[r2SCAN meta-GGA] CuCd2Se2I (P3m1): magnetization M = 0.00 μ_B/atom
[r2SCAN meta-GGA] AlInMgO8Zn4 (Pm, #6): magnetization M = 0.00 μ_B/atom
[r2SCAN meta-GGA] Co12CuMnSn7Zr7 (F-43m, #216) (remark: the magnetic order is undecided): magnetization M = 0.00 μ_B/atom
[HSE06+D3] AlAuSnTe4 (I-4, #82): magnetization M = 0.00 μ_B/atom
[r2SCAN+U] K2NiO3 (Cmcm): magnetization M = 0.00 μ_B/atom
[r2SCAN meta-GGA] CaCuNiP2 (I-4m2, #119): magnetization M = 0.00 μ_B/atom
[optB86b-vdW] Ta2S (P63/mmc): magnetization M = 0.00 μ_B/atom
[r2SCAN+U] AmCuO2 (P63/mmc, #194): magnetization M = 0.00 μ_B/atom